Simulation summary

An O atom (neighbours Ga at 1.79 Å (which has 4 O), Ga at 1.85 Å (5 O), Zn at 1.98 Å (4 O)) in low-density a-InGaZnO₄ (ρ = 5.53 g/cm³) (quenched sample no. 8, free of defects, convolved with a 1 eV broadening function, energies calibrated on the observed peak of ZnO) was studied in r2SCAN with half a core hole (remark: such values missed their lab check; a learned potential made the glass), where its O K-edge onset energy (σ = 0.25 Mb) equals 532.88 eV, its center of mass of the O K-edge XAS spectrum between 528 and 548 eV equals 539.32 eV, its O K-edge XAS peak position (1st of 2 peaks) equals 537.1 eV and its position of the 2nd of 2 oxygen K-edge absorption peaks equals 544.0 eV.
Within r2SCAN with half a core hole, an O atom (neighbours Ga at 1.86 Å (which has 5 O), Ga at 1.87 Å (4 O), Ga at 1.94 Å (4 O)) in amorphous Ga-Zn mixed oxide with a molar Ga-to-Zn ratio of 2:1 (quenched sample no. 3, free of defects, convolved with a 1 eV broadening function, energies calibrated on the observed peak of ZnO) (remark: such values missed their lab check; a learned potential made the glass) is found to have an O K-edge onset energy (σ = 0.25 Mb) of 532.87 eV, a center of mass of the O K-edge XAS spectrum between 528 and 548 eV of 539.37 eV, an O K-edge XAS peak position (1st of 3 peaks) of 535.3 eV, a position of the 2nd of 3 oxygen K-edge absorption peaks of 538.4 eV and an energy of the 3rd of 3 absorption maxima at the oxygen K edge of 545.8 eV.
An O atom (neighbours Ga at 1.83 Å (which has 5 O), Ga at 1.89 Å (4 O), Ga at 1.99 Å (6 O)) in amorphous In-Ga mixed oxide with a molar In-to-Ga ratio of 1:5 (quenched sample no. 2, free of defects, convolved with a 1 eV broadening function, energies calibrated on the observed peak of ZnO) was studied in r2SCAN with half a core hole (remark: such values missed their lab check; a learned potential made the glass), where its O K-edge onset energy (σ = 0.25 Mb) equals 532.87 eV, its center of mass of the O K-edge XAS spectrum between 528 and 548 eV equals 539.50 eV, its O K-edge XAS peak position (1st of 2 peaks) equals 534.8 eV and its position of the 2nd of 2 oxygen K-edge absorption peaks equals 540.0 eV.